Compound & Space group & System & Theory & Remark & Effective mass of electrons [m₀] \\
\hline
LiYAuAl & F-43m & - & r²SCAN & - & 0.51 \\
Pb$_{2}$ZnMgBr$_{8}$ & C2/m, no. 12 & - & vdW-DF-cx+U & - & 0.56 \\
SnC$_{2}$N$_{2}$Se$_{2}$ & P$\bar{1}$, no. 2 & - & rVV10 & - & 1.20 \\
ZnCd$_{2}$MgTe$_{4}$ & R3m, no. 160 & - & GAM & - & 0.08 \\
BiRh$_{2}$Ti$_{2}$As & P$\bar{4}$m2, no. 115 & - & r2SCAN+D3(BJ) & - & 0.70 \\
Cs$_{3}$SbTe$_{3}$ & R3m, no. 160 & - & GGA-PBEsol & - & 0.43 \\
MgKAsCl$_{6}$ & P312, no. 149 & - & DFT-LDA & - & 1.40 \\
InLi$_{2}$O$_{2}$F & P$\bar{3}$m1, no. 164 & - & GGA-PBEsol & - & 0.47 \\
SnWO5 & Amm2 & - & r²SCAN & doubtful: the gap is so narrow that the bands may be inverted & 0.29 \\
InAl4As4P & R3m & - & GGA-PBEsol & - & 0.34 \\
BAl2As2Sb & Pm & - & GGA-PBEsol & - & 0.35 \\
Li$_{4}$NCl & R$\bar{3}$m, no. 166 & biaxial ε$_{∥}$ = -1%, (0001) plane & rev-vdW-DF2 & - & 0.40 \\
Pb$_{2}$CaF$_{6}$ & Immm, no. 71 & - & GGA-PBEsol & - & 0.74 \\
RbPN2 & Fd-3m & - & vdW-DF-cx & - & 0.47 \\
Cu$_2$CdTiS$_2$Se$_2$ & Fmm2 & - & r²SCAN & - & 0.86 \\
Fe$_{2}$SnI$_{6}$ & C2/m, no. 12 & - & HSE & - & 2.68 \\
B$_{3}$PN$_{2}$ & Cmcm, no. 63 & - & GFN1-xTB (tight binding) & doubtful: the cells may differ in a second way, such as a distortion that only some of them made, so their differences needn't come from the stated change & 0.56 \\
Pd$_{2}$P$_{4}$SO$_{11}$ & P2, no. 3 & - & GGA-PBEsol & doubtful & 4.25 \\
Hf$_{2}$SrBa$_{3}$S$_{8}$ & C2, no. 5 & - & r²SCAN & - & 2.05 \\
GaCuMgSe$_{3}$ & Cm, no. 8 & - & r²SCAN & - & 0.13 \\
BaSrTaNbO7 & P1 & - & r²SCAN & doubtful & 2.05 \\
Cd$_{2}$Ca$_{3}$Se$_{4}$Te & Cm, no. 8 & - & optB88-vdW & - & 0.45 \\
Pb$_{2}$Na$_{2}$Se$_{3}$ & C2/m, no. 12 & - & BLYP & doubtful & 0.49 \\
Ga$_{2}$SrSiN$_{4}$ & I$\bar{4}$2m, no. 121 & - & r²SCAN & - & 0.21 \\
CdNa$_{2}$S$_{2}$ & P3m1, no. 156 & - & SOGGA & - & 0.15 \\
Mg$_{2}$BN$_{2}$I & C2/c, no. 15 & - & WC & - & 0.28 \\
Rb2AgInBr4 & P2/m & - & r2SCAN+rVV10+SOC & doubtful & 0.73 \\
Be$_{4}$Se$_{3}$O & P$\bar{4}$3m, no. 215 & - & GGA-PBEsol & - & 0.37 \\
SnSi$_{5}$ & I$\bar{4}$m2, no. 119 & - & DFT-LDA & doubtful: the gap is so narrow that the bands may be inverted & 0.28 \\
Cd$_{5}$Mg$_{2}$Te$_{7}$ & Imm2, no. 44 & - & OFR2 & - & 0.12 \\
AgNa$_{3}$Cs$_{2}$F$_{6}$ & C2, no. 5 & - & GGA-PBEsol & - & 0.55 \\
MgNa2SnSSe3 & Cm & - & HSE & - & 0.28 \\